DFT results

When an isolated pair of neutral Mg and Ar atoms (lowest electronic state found) is calculated with scalar-relativistic r2SCAN, the E_HOMO at R = 0.125 Å is -4.47 eV, the E_HOMO at R = 0.15 Å is -4.85 eV, the E_HOMO at R = 0.2 Å is -5.30 eV, the E_HOMO at R = 0.25 Å is -5.35 eV, the E_HOMO at R = 0.3 Å is -4.34 eV and the E_HOMO at R = 0.35 Å is -6.15 eV.
We ran r²SCAN on an O atom (bonded to 3 In and 1 Zn; 3.44 Å from the defect) at an O vacancy holding one H (charge +1; as H on metal; the missing O was bonded to 1 In, 1 Ga and 1 Zn; nearest metals Ga at 2.0 Å, Zn at 2.0 Å, In at 2.5 Å, Zn at 3.2 Å and In at 3.4 Å) in amorphous InGaZnO4 (a-InGaZnO4) (remark: such values missed their lab check; a learned potential made the glass) and found that its nuclear quadrupole coupling constant C_Q of ¹⁷O is 4.31 MHz and its asymmetry parameter η of the electric field gradient tensor is 0.35.
We ran r2SCAN+rVV10 on a freestanding (100)-oriented Hf0.5Zr0.5O2 thin film 2 cation layers thick, cut from the ferroelectric orthorhombic Pca2_1 phase (polar axis c, Hf and Zr in alternate planes, bare, faces named by its polarization as cut) (remark: this method missed its lab check; the film left that phase as it relaxed, and what it became depends on the search) and found that its Δd_1,2/d_bulk (cation layers counted from the positive-polarization face) is 2.3 %.
When gaseous WH3Cp is calculated with PW6B95-D3(BJ)//ωB97X-D3(BJ) (remark: a ground state's spin is unsure; strong spin-orbit coupling is left out), the singlet–triplet gap (ES − ET) is -13.3 kJ mol⁻¹.
We ran r2SCAN-D4//ωB97X-D3(BJ) on the gas-phase dissociation MoCl5(NHMe2) → MoCl4(NHMe2) + Cl (remark: not checked against measurements) and found that its bond cleavage energy at 0 K is 2.05 eV.
When an ordered monolayer of the phosphonic acid C2H7O3P (R-PO(OH)2 → RPO3H* + H*, R = ethyl, H* on a surface anion) on clean monoclinic WO3(001) (3.69 molecules per nm², 2 per cell) is calculated with optB88-vdW on rev-vdW-DF2 geometries (remark: not checked against measurements; protons moved, so the layer isn't quite the equation's product), the monolayer formation energy per molecule from the uncoated substrate and the vapor (negative values favorable) is -2.31 eV.
When the reactant complex of the gas-phase oxidative addition Ru(cod)(CO)2 + NH3 → RuH(NH2)(cod)(CO)2 (singlet; cod: 1,5-cyclooctadiene) is calculated with r2SCAN-D4//ωB97X-D3(BJ) (remark: not checked against measurements), the H − H(separated reactants) at 298 K is -64.5 kJ mol⁻¹.
When scission of surface-bound Ti(HBr)NBr into surface-bound TiNBr and HBr on the N/Ti termination of TiN(100) is calculated with harmonic transition-state theory on RPBE//rev-vdW-DF2 (remark: freeing the products takes more than this barrier; the barrier may be far too high, as the path may not begin at the reactant's lowest pose; only an estimate, as no saddle converged; a reactant or product has no intact minimum), the log10(k1/s⁻¹), forward step, T = 200 °C is 9.8, the log10(k1/s⁻¹), forward step, T = 300 °C is 10.2 and the log10(k1/s⁻¹), forward step, T = 400 °C is 10.6.
When the point defect Zn_Si in 3C-SiC (neutral, 2 unpaired electrons, 1e20 defects/cm³) is calculated with PBEsol (partly with r2SCAN force constants) + T-matrix and Boltzmann transport (remark: the same calculation in r2SCAN missed its lab check; leaves out scattering by the defect's spin or reorientation; may not be converged in the phonon mesh; rough, as its spin state depends on the k-points), the κph at 300 K for a 20 nm phonon-boundary scattering length is 28.2 W/(m·K), the κph at 300 K for a 100 nm phonon-boundary scattering length is 57.4 W/(m·K) and the κph at 300 K for a 1000 nm phonon-boundary scattering length is 88.5 W/(m·K).
When the gas-phase dissociative electron attachment e⁻ + HfH3(SH) → HfH2(SH) + H⁻ is calculated with r2SCAN-D4//ωB97X-D3(BJ) (remark: not checked against measurements), the thermodynamic energy threshold E_thr at 0 K is 2.56 eV.
We ran B2GP-PLYP-D3(BJ)//ωB97X-D3(BJ) on dissociative ionisation of gas-phase N2F2 by electron impact, giving NF⁺, neutral NF and 2 outgoing electrons (parent molecule: difluorodiazene) (remark: this method's mean absolute error is over its lab check's limit) and found that its thermodynamic energy threshold E_thr at 0 K is 16.03 eV.
When self-trapped holes (a peroxide at charge +2) in amorphous In-Ga-Zn oxide (In:Ga:Zn = 1:4:1) (on atoms within a few Å of an O site at the top of the valence band, originally bonded to Ga at 1.82 Å, Ga at 1.91 Å, In at 2.10 Å) is calculated with DD-PBE0 (remark: a learned potential made the glass; not checked against measurements, and a related check on crystals missed; one site in one model; includes a lasting rearrangement of the glass), the (2+/0) level's depth below the conduction band minimum is 2.44 eV and the (2+/0) level relative to the valence band maximum is 1.73 eV.
When the second transition state in the aqueous cleavage of the Si-Si bond of Si(SiH3)2(OH)-SiH3 (a cluster model of silicon) by HF (3 further explicit waters, etchant at 1 mol/L, associative path; at this point: Si-Si breaks and 2 H transfers) is calculated with ωB97M-V/SMD//B3LYP-D4, the Wiberg index of the scissile Si–Si bond to the leaving group is 0.06, the intrinsic atomic orbital partial charge on the central silicon atom is 1.10 e and the IAO charge on the leaving Si is -0.25 e.
When hexafluoroacetylacetone (enol) adsorbed on a free monolayer of MoS2 (coverage 0.72 per nm², intact) is calculated with r2SCAN+rVV10, the sum of the net atomic Bader charges over the adsorbate is -0.05 e and the vacuum energy level shift on adsorption is 0.03 eV.
We ran r²SCAN on an In atom (with a share of the trapped electrons; neighbours O at 2.12, 2.18, 2.31 and 2.33 Å; nearest metal In at 3.03 Å; 3.92 Å from the defect) at interstitial H (charge -1; as a hydroxyl; nearest metals In at 2.6 Å, In at 2.6 Å, In at 2.8 Å, In at 2.9 Å and In at 3.0 Å) in amorphous In-Ga-Zn oxide (In:Ga:Zn = 10:1:1) (remark: not checked against measurements; a learned potential made the glass; it may ionize in a larger cell; metals trap two of the electrons, and in HSE06 such forms are almost never as stable as charge +1; includes a lasting rearrangement of the glass; without the cell's charged background, about 0.2 eV higher per unit of positive charge; with the core hole its sign may differ) and found that its In 1s binding energy shift in the initial-state approximation, relative to the In mean in the pristine film is 0.42 eV and its In 1s binding energy shift in the initial-state approximation, relative to the same atom without the defect is 0.45 eV.
We ran transition-state theory on r2SCAN+rVV10 on the reaction AlMe3 → C3H8Al* + H* (by C-H scission; AlMe3 = trimethylaluminium) at a full inhibitor layer of butanethiol (bound by BuSH → C4H9S* + ½ H2; 6.1 per nm²), less one molecule per cell, on clean Cu(111) surface (1.48 nm² cell, gas at 10 Pa) (remark: not checked against measurements; an unconfirmed saddle; with estimated vibrations) and found that its Ea(from adsorbed state, 250 °C) in the Arrhenius rate law is 1.04 eV, its log10 of the frequency factor for reaction of the adsorbed molecule in s⁻¹ at 250 °C is 12.9, its log10 of the forward rate constant from the adsorbed state (s⁻¹) at 250 °C is 2.8, its log10 of the rate constant of the reverse reaction in s⁻¹ at 250 °C is 3.7 and its log10 of the reactive sticking probability at 250 °C is -9.5.
We ran ωB97M-V/SMD//B3LYP-D4 on the aqueous cleavage of the B-O bond of [B(OH)3-OH]⁻ by H2O2 (keeping its O-O bond) (3 further explicit waters, etchant at 1 mol/L, dissociative path) (remark: this method missed its lab check) and found that its free energy of activation ΔG_act (25 °C, max. rise from reactants or any prior minimum) is 48.4 kJ mol⁻¹, its log10 k (Eyring, per bond, k in s⁻¹, 25 °C, 1 M etchant) is 4.3 and its log_10 of the per-bond second-order Eyring rate constant (M⁻¹ s⁻¹) at 25 °C in the dilute limit is 4.3.
We ran B3LYP-D4/C-PCM on the fifth transition state in the aqueous cleavage of the Si-N bond of SiF2-NH in the ring SiF2NH(SiH2NH)2 (a cluster model of silicon nitride) by acid hydrolysis with H3O⁺ (3 further explicit waters, etchant at 1 mol/L, associative path; at this point: Si-O forms) and found that its internuclear distance of the scissile Si–N bond to the leaving group is 1.836 Å, its modulus of the imaginary frequency ωi is 83 cm^-1, its Si···O distance for the bond being formed is 2.893 Å and its angle between the forming bond and the leaving-group bond is 163 degrees.
We ran ωB97M-V/SMD//B3LYP-D4 with 12 explicit outer waters on [SbF4(H2O)]− in water (square pyramidal, singlet) and found that its combined IAO charge of all outer-sphere H2O molecules is -0.27 e.
When the gas-phase reaction GaMe2(nPr) → GaMe2 + nPr is calculated with a collision-limit estimate on ωB97M-V//PBE0-D3(BJ) (remark: not checked against measurements), the log10 of the upper-bound first-order rate constant (s⁻¹) in the high-pressure limit at 200 °C is -13.7, the log10 of the upper-bound first-order rate constant (s⁻¹) in the high-pressure limit at 300 °C is -8.0 and the log10 of the upper-bound first-order rate constant (s⁻¹) in the high-pressure limit at 400 °C is -3.9.
We ran PBEsol on HSE06 geometries on the point defect Zn_Si in β-Si3N4 (P6_3/m) (charge 0, spin 1, about Cs symmetry, nucleus: N with 2 Si at 1.73 Å and 1 Zn at 1.99 Å, 3.05 Å from the atom with the most spin) and found that its a_iso(¹⁴N) is 4.87 MHz, its b(¹⁴N) in A∥ = a + 2b is 9.49 MHz, its CQ(¹⁴N) is 1.65 MHz and its site spin magnetisation (Voronoi-cell integration) is 0.398 electrons.
When Zn-Ti co-doped h-BN-like AlN (4.17% Zn, 4.17% Ti of cation sites), constrained to be planar (stress-free, one quasi-random Al44Zn2Ti2N48 cell) is calculated with LDA (remark: not checked against measurements), the E − Ewz is 163.0 meV per formula unit.
When interstitial H in amorphous In-Zn-O with an In/Zn atomic ratio of 1/3 (mean over sites, Fermi level at the conduction band minimum, against ½H2) is calculated with DD-PBE0 (remark: a learned potential made the glass; not checked against measurements; some of its traps are shallow in r2SCAN, and may ionise in a larger cell), the formation energy in charge state -1 is 0.83 eV and the defect formation energy for q = -1, with only the hydride counted at q = -1 is 1.04 eV.
When an O atom (bonded to H and C) of intact adsorbed HCOOH on adsorbate-free CoSi2(111) cut to expose an intact Si-Co-Si sandwich layer (coverage 0.91 per nm²) is calculated with r2SCAN ΔSCF on r2SCAN+rVV10 geometries (remark: not checked against measurements; at best metastable, as a reacted form is lower), the O 1s CLS with the bare substrate's work function added, vs. gaseous HCOOH (O site bonded to H and C) is -2.08 eV, the initial-state part of the O 1s shift (relative to O bonded to H and C in gaseous HCOOH, after adding the adsorbate-free surface's work function) is 1.75 eV and the final-state (screening) part of the O 1s shift (relative to O bonded to H and C in gaseous HCOOH, after adding the adsorbate-free surface's work function) is -3.83 eV.
When the aqueous cleavage of the Si-Si bond of SiHF-Si on an edge of a ten-atom cage cut from silicon and capped with H, as on a (100) face (a cluster model of silicon) by F⁻ (3 further explicit waters, etchant at 1 mol/L, associative path) is calculated with r2SCAN-D4/SMD//B3LYP-D4 (remark: this method missed its lab check; B3LYP-D4 and ωB97M-V disagree, so the saddle may be misplaced), the free energy of activation ΔG_act (25 °C, max. rise from reactants or any prior minimum) is 50.1 kJ mol⁻¹ and the log10 k (Eyring, per bond, k in s⁻¹, 25 °C, 1 M etchant) is 4.0.
We ran scalar-relativistic r2SCAN on a pair of neutral Ni and I atoms in vacuum (lowest electronic state found, positive if the I end is positive) and found that its electric dipole moment μ(r = 0.7 Å) is -1.76 D, its electric dipole moment μ(r = 0.8 Å) is -0.34 D, its electric dipole moment μ(r = 0.9 Å) is 0.47 D, its electric dipole moment μ(r = 1 Å) is 0.68 D, its electric dipole moment μ(r = 1.1 Å) is 0.26 D and its electric dipole moment μ(r = 1.2 Å) is -0.44 D.
We ran PW6B95-D3(BJ)//ωB97X-D3(BJ) on the prereaction complex for gas-phase formation of Nb(HCOO)Br4 and HBr from NbBr5 and HCOOH by protonolysis (singlet) (remark: not checked against measurements) and found that its H − H(separated reactants) at 298 K is -69.6 kJ mol⁻¹.
We ran B3LYP-D4/C-PCM with no outer waters on aqueous [SrF(OH)(H2O)6] (distorted dodecahedral, singlet) and found that its harmonic wavenumber of the highest-frequency mode is 3846 cm^-1.
We ran CCSD(T)//ωB97X-D3(BJ) on the gas-phase oxidative addition PtCl2(CO)2 + CH4 → PtH(CH3)Cl2(CO)2 (remark: the same calculation in ωB97M-V missed its lab check on transition metals' reaction enthalpies) and found that its enthalpy of reaction at 298 K is 131.0 kJ mol⁻¹.
When Chevrel phase LiMo6Se8 (r2SCAN structure) is calculated with r2SCAN with spin–orbit coupling + Boltzmann transport with a constant relaxation time (remark: the same calculation in r2SCAN missed its lab check on Hall coefficients for a constant mean free path; the mean Hall coefficient's sign depends on the scattering that is assumed), the initial slope dρ_H/dB of the ordinary Hall resistivity for B ∥ a at 295 K (negative if electron-like) is -0.686 ×10⁻¹⁰ m³/C, the ordinary weak-field Hall coefficient at 295 K with the field along the c axis (negative for electron-like carriers) is -0.796 ×10⁻¹⁰ m³/C and the ordinary RH at 295 K (low-field limit, directional average, negative if electron-like) is -0.722 ×10⁻¹⁰ m³/C.
We ran HSE06 ΔSCF on r2SCAN+rVV10 geometries on a surface O atom (bonded to H and 2 Hf, and to Hf of the adsorbate; 0.1 Å above the adsorbate-free surface's top heavy atom) beside the adsorbed product of the step O-H* + HfCl4 → O-HfCl3* + HCl on hydroxylated monoclinic HfO2(001) surface (7.6 bridging OH/nm²) (coverage 0.95 per nm²) (remark: its lab check passed, but had no case like this; the product may have lower forms) and found that its O 1s core ionization energy (relative to the vacuum level of the surface with no adsorbate, calibrated using one experimental peak) is 537.51 eV and its O 1s relative binding energy (substrate line set to zero) is 2.20 eV.
When vacancy-compensated Sb-doped Pca2₁ ZrO2, Sb on 18.8% of cation sites and vacancies on 4.69% of O sites (stress-free, one quasi-random Zr26Sb6O61 cell, single domain, axis 1 the long one and 3 along the polarization as counted from fluorite) is calculated with LDA (remark: not checked against measurements), the elastic constant C44 is 73 GPa, the elastic constant C55 is 64 GPa and the elastic constant C66 is 95 GPa.